DFT results

Q: What does PBEsol ΔSCF on r2SCAN geometries give for V_O in anatase titanium(IV) oxide (space group I4_1/amd) (charge +2, atom: O with 2 Ti at 1.80 Å, part of the defect) (remark: such values missed their lab check)?
A: The O 1s binding energy shift with respect to the pristine bulk is 0.30 eV.

Q: What does RPBE ΔSCF on r2SCAN+rVV10 geometries give for an O atom (in C5H7CuO2; bonded to C, and to Ru of the surface) of the adsorbed product of the step Cu(acac)2 → Cu(acac)* + acac* on bare Ru(0001) (coverage 0.99 per nm²) (remark: not checked against measurements; the product may have lower forms)?
A: The O 1s binding energy shift relative to O bonded to 2 H in gas-phase H2O, with the work function of the adsorbate-free surface added is -4.30 eV.

Task: estimate the r2SCAN ΔSCF result for an O atom (neighbours Ga at 1.84 Å (which has 4 O), Zn at 2.02 Å (4 O), In at 2.03 Å (4 O); 3.01 Å from the defect) at an O vacancy (charge 0; the missing O was bonded to 1 In and 2 Zn; nearest metals Zn at 1.7 Å, Zn at 1.7 Å, In at 2.5 Å, Ga at 3.6 Å and Zn at 3.6 Å) in amorphous InGaZnO4 quenched at 270 K/ps (remark: not checked against measurements; a learned potential made the glass).
Answer: O 1s XPS binding energy shift vs. the mean over O atoms in the defect-free film 0.17 eV

Task: estimate the PBEsol ΔSCF on r2SCAN geometries result for Si_Zr in monoclinic zirconium(IV) oxide (charge 0, atom: O with 1 Si at 1.64 Å and 2 Zr at 2.18 to 2.23 Å, 1.6 Å from the defect) (remark: such values missed their lab check).
Answer: ΔE_B(O 1s) relative to the same site in the perfect lattice 0.98 eV and O 1s binding energy minus its site-averaged value in the defect-free lattice 0.75 eV

Task: estimate the r2SCAN ΔSCF on HSE06 geometries result for an O atom (bonded to 2 Al at 1.71 to 1.73 Å with an angle of 140°; 1.5 Å into the amorphous Al2O3 from the interface at the N face (000-1) of GaN) in a stack of Al2O3 on GaN(0001) (remark: atoms' shifts narrowly missed their lab check; one small model of the interface; the glass has partly ordered).
Answer: E_B − ⟨E_B⟩ for O 1s (average taken inside the amorphous Al2O3) -1.48 eV

Q: What does HSE06 ΔSCF give for an O atom (bonded to 2 Si at 1.60 to 1.64 Å with an angle of 140°; 3.5 Å from the defect's centre; 0.8 Å into the amorphous SiO2 from the Si/SiO2 interface at the channel's lower face) at a Si dangling bond (backed by three Si) (charge 0; spin moment 1 μB; 0.7 Å into the Si from the Si/SiO2 interface at the channel's lower face) in a stack of Hf0.5Zr0.5O2/SiO2 gate stack on Si(001) (remark: atoms' shifts narrowly missed their lab check; one small model of the interface; the mean of any spin-split line)?
A: The O 1s CLS vs. the average BE in the interior of the defect-free a-SiO2 layer atop the channel is -0.79 eV.

Q: What does HSE06 ΔSCF give for an O atom (bonded to 1 Si at 1.60 Å and 1 Hf at 1.95 Å with an angle of 130°; 0.8 Å into the amorphous SiO2 from the SiO2/HfO2 interface nearest the channel's lower face) in a stack of HfO2/nitrided-SiO2 gate stack on Si(001) (remark: atoms' shifts narrowly missed their lab check; one small model of the interface)?
A: The ΔE_B(O 1s) relative to the average inside the amorphous SiO2 on the upper channel face is -0.84 eV.

Q: What does HSE06 ΔSCF give for an O atom (bonded to 1 Si at 1.63 Å and 1 Hf at 1.99 Å with an angle of 103°; 2.2 Å from the defect's centre; 0.5 Å into the amorphous SiO2 from the interface) at interstitial H (charge -1; 1.3 Å into the amorphous SiO2 from the interface) in a stack of amorphous SiO2 with a monoclinic HfO2(001) overlayer (remark: atoms' shifts narrowly missed their lab check; one small model of the interface; includes this model's interface dipole; not converged with the cell's size)?
A: The ΔBE of O 1s (reference: mean line inside monoclinic HfO2, defect absent) is -1.06 eV.

Task: estimate the r2SCAN ΔSCF result for a vacancy of La next to interstitial H in hexagonal La2O3 (space group P-3m1) (charge -2, atom: O with 1 H at 0.97 Å and 3 La at 2.52 to 2.55 Å, 1.0 Å from the defect) (remark: such values missed their lab check).
Answer: ΔE_B(O 1s) relative to the same site in the perfect lattice 1.87 eV, O 1s binding energy minus its site-averaged value in the defect-free lattice 2.00 eV, initial-state term of ΔE_B(O 1s) (defective minus perfect crystal, same site) 0.83 eV and final-state relaxation contribution to the O 1s BE shift from the perfect-lattice value at the same site 1.04 eV

Task: estimate the PBEsol ΔSCF on r2SCAN+rVV10 geometries result for an O atom (in a molecule with no bond to the surface; bonded to P) of intact adsorbed BuPO3H2 on amorphous SiO2 bearing 4.1 silicon-bound CH3 groups per square nanometer (0.69 nm⁻² coverage) (remark: not checked against measurements; one small patch, and a learned potential made the glass).
Answer: core-level O 1s binding-energy shift (relative to O bonded to P in gaseous BuPO3H2) -1.38 eV

Q: What does r2SCAN ΔSCF on r2SCAN+rVV10 geometries give for an O atom (in C2H3O2; bonded to C, and to 2 Hf of the surface) of reacted acetic acid (split into C2H3O2 (on Hf) and H (on N)) on aminated m-HfO2(001) surface with bridging NH2 and bridging OH coverages of 3.8 and 3.8 nm⁻², respectively (0.95 nm⁻² coverage) (remark: not checked against measurements; the surface is metastable, as it has a lower form; other products may be lower)?
A: The O 1s core-level shift with respect to C-bound O in gaseous AcOH is -1.75 eV, the O 1s XPS shift due to initial-state effects, relative to C-bound O in AcOH vapor is 0.30 eV and the O 1s final-state shift (screening part only) vs. C-bonded O in AcOH(g) is -2.05 eV.

Task: estimate the PBEsol ΔSCF on HSE06 geometries result for an O atom (bonded to 1 Al at 1.90 Å and 2 In at 2.00 to 2.10 Å; 2.8 Å from the defect's centre; 0.6 Å into the amorphous In3GaZn2O8 from the interface) at an O vacancy with added F (charge +1; 2.6 Å into the amorphous In3GaZn2O8 from the interface) in a stack of amorphous Al2O3 film on amorphous In3GaZn2O8 (remark: atoms' shifts narrowly missed their lab check; one small model of the interface).
Answer: O 1s XPS peak shift toward higher binding energy from the average position inside the amorphous In3GaZn2O8 before the defect is introduced 0.25 eV, initial-state part of ΔE_B(O 1s) w.r.t. the mean E_B of interior sites in amorphous In3GaZn2O8 with the defect absent -0.09 eV and final-state contribution to the O 1s core-level shift relative to the mean line inside defect-free amorphous In3GaZn2O8 0.34 eV

Task: estimate the PBEsol ΔSCF on r2SCAN+rVV10 geometries result for an O atom (in CH3O; bonded to C, and to Ga of the surface) of reacted MeOH (split into CH3O (on Ga) and H (on N)) on pristine GaN (10-10) facet (1.01 nm⁻² coverage) (remark: not checked against measurements; other products may be lower).
Answer: O 1s core-electron binding energy shift (ΔCEBE) relative to O bonded to H and C in an isolated methanol molecule -3.65 eV

Task: estimate the LAK ΔSCF on r2SCAN geometries result for an O atom (of a hydroxyl; neighbours Ga at 1.89 Å (which has 3 O), In at 2.16 Å (7 O); H at 0.980 Å; 0.98 Å from the defect) at an O vacancy holding two H (charge +2; as one H on metal and a hydroxyl; the missing O was bonded to 1 In and 2 Ga; nearest metals Ga at 1.6 Å, In at 2.1 Å, Ga at 2.7 Å, Ga at 3.0 Å and In at 3.2 Å) in amorphous In-Ga oxide (In:Ga = 1:1) (remark: a learned potential made the glass; without the cell's charged background, about 0.2 eV higher per unit of positive charge).
Answer: O 1s XPS binding energy shift vs. the mean over O atoms in the defect-free film 1.75 eV

Q: What does LAK ΔSCF on r2SCAN geometries give for an O atom (bonded to 1 Ti at 1.79 Å and 2 Al at 1.93 to 1.97 Å; 3.0 Å from the defect's centre; 1.9 Å into the amorphous Al2O3 from the electrode's outer plane) at O on N's site (in the electrode's outer plane) in a stack of TiN(001)–amorphous Al2O3–TiN(001) junction with O added at an areal density of 5.2 nm⁻² (remark: atoms' shifts narrowly missed their lab check; one small model of the interface; the stack has a lower, rebuilt form)?
A: The O 1s core-level shift relative to the same atom in the defect-free structure is 0.08 eV.

Q: What does LAK ΔSCF on r2SCAN geometries give for the O atom (of those within 4 Å) whose 1s level changes most at an O vacancy (charge 0) in amorphous 5:1:6 indium-gallium-zinc oxide (remark: not checked against measurements; a learned potential made the glass; some sites may ionize in a larger cell; some sites include a lasting rearrangement of the glass)?
A: The average O 1s binding energy shift of 15 sites with respect to the O average in the defect-free film is 0.06 eV, the O 1s BE shift vs. the defect-free film's O mean (lowest of 15 sites) is -1.30 eV, the O 1s BE shift vs. the defect-free film's O mean (highest of 15 sites) is 0.85 eV and the 1-sigma scatter of the oxygen 1s core-electron binding energy shift (ΔCEBE) across 15 sites is 0.51 eV.

Q: What does r2SCAN ΔSCF give for Zn on Cu's site in Cu2O (space group Pn-3m) (charge +1, atom: O with 1 Zn at 1.85 Å and 3 Cu at 1.85 Å, 1.9 Å from the defect) (remark: such values missed their lab check)?
A: The O 1s binding energy shift with respect to the pristine bulk is 0.80 eV, the O 1s BE shift due to initial-state effects, relative to the perfect lattice is 0.87 eV and the final-state relaxation contribution to the O 1s BE shift from the perfect-lattice value is -0.07 eV.

Q: What does r2SCAN ΔSCF give for an O atom (neighbours Zn at 1.93 Å (which has 4 O), Zn at 1.94 Å (4 O), Zn at 1.97 Å (4 O), Zn at 1.97 Å (4 O); 2.82 Å from the defect) at an O vacancy (charge 0; the missing O was bonded to 1 In and 3 Zn; nearest metals Zn at 1.7 Å, In at 1.9 Å, Zn at 2.1 Å, Zn at 2.4 Å and Zn at 3.2 Å) in amorphous In-Zn oxide (In:Zn = 1:3) (remark: not checked against measurements; a learned potential made the glass; it may ionize in a larger cell)?
A: The O 1s XPS binding energy shift vs. the mean over O atoms in the defect-free film is 0.12 eV.

Q: What does HSE06 ΔSCF give for an O atom (bonded to 2 Si at 1.60 to 1.61 Å with an angle of 131°; 4.4 Å from the defect's centre; 2.0 Å into the amorphous SiO2 from the interface) at an O vacancy (charge +2; 0.7 Å into the amorphous SiO2 from the interface) in a stack of orthorhombic Hf0.5Zr0.5O2(100)/amorphous SiO2 stack (remark: atoms' shifts narrowly missed their lab check; one small model of the interface; the alloy is an ordered stand-in; atoms move off their sites; includes this model's interface dipole; not converged with the cell's size)?
A: The core-level O 1s binding-energy shift (relative to the mean line inside the orthorhombic Hf0.5Zr0.5O2 without the defect) is 1.56 eV.

Q: What does RPBE ΔSCF on r2SCAN+rVV10 geometries give for an O atom (bonded to C and Si, and to Ti of the surface) of intact adsorbed SiMe3(OMe) on pristine TiN (100) facet (0.86 nm⁻² coverage) (remark: not checked against measurements; the hole is probably overscreened in this small cell)?
A: The core-level O 1s binding-energy shift (relative to O bonded to C and Si in gaseous SiMe3(OMe), after adding the adsorbate-free surface's work function) is -0.95 eV.

Task: estimate the r2SCAN ΔSCF result for the C_O-H_i complex in alpha-aluminum(III) oxide (charge +3, atom: O with 1 C at 1.47 Å and 3 Al at 1.85 to 2.23 Å, 1.5 Å from the defect) (remark: such values missed their lab check).
Answer: O 1s binding energy shift with respect to the pristine bulk 3.15 eV, O 1s BE shift due to initial-state effects, relative to the perfect lattice 3.44 eV and final-state relaxation contribution to the O 1s BE shift from the perfect-lattice value -0.29 eV

Task: estimate the r2SCAN ΔSCF result for an O atom (of a hydroxyl; neighbours Zn at 2.05 Å (which has 4 O), Zn at 2.05 Å (4 O), Zn at 2.15 Å (4 O); H at 0.987 Å; 0.99 Å from the defect) at interstitial H (charge +1; as a hydroxyl; nearest metals Zn at 2.5 Å, Zn at 2.5 Å, Zn at 2.6 Å, Zn at 2.7 Å and Ga at 3.2 Å) in amorphous 1:1:4 indium-gallium-zinc oxide (remark: a learned potential made the glass; without the cell's charged background, about 0.2 eV higher per unit of positive charge).
Answer: O 1s XPS binding energy shift vs. the mean over O atoms in the defect-free film 1.65 eV

Task: estimate the r2SCAN ΔSCF result for an O atom (neighbours Zn at 1.85 Å (which has 4 O), In at 2.09 Å (5 O), In at 2.19 Å (4 O), Zn at 2.42 Å (4 O); 2.55 Å from the defect) at an O vacancy holding one H (charge +1; as H on metal; the missing O was bonded to 2 In and 1 Zn; nearest metals In at 1.9 Å, In at 2.2 Å, Zn at 3.0 Å, Ga at 3.2 Å and In at 3.7 Å) in amorphous 3:1:1 indium-gallium-zinc oxide (remark: not checked against measurements; a learned potential made the glass; includes a lasting rearrangement of the glass; without the cell's charged background, about 0.2 eV higher per unit of positive charge).
Answer: O 1s XPS binding energy shift vs. the mean over O atoms in the defect-free film 0.24 eV

Task: estimate the r2SCAN ΔSCF result for an O atom (bonded to 3 Hf at 2.13 to 2.18 Å and 1 La at 3.04 Å; bonded to the added La; 4.8 Å into the amorphous HfO2 from the electrode's outer plane) at La on Hf's site (2.9 Å into the amorphous HfO2 from the electrode's outer plane) in a stack of amorphous HfO2 between TiN(001) electrodes with 5.2 more O per nm² (remark: atoms' shifts narrowly missed their lab check; one small model of the interface; the stack has a lower, rebuilt form; includes a wider rearrangement of the stack; atoms move off their sites; the shift's zero is unsure by a few tenths of an eV).
Answer: O 1s BE shift (reference: mean peak position in defect-free amorphous HfO2, 3–5.5 Å from the metal) 0.20 eV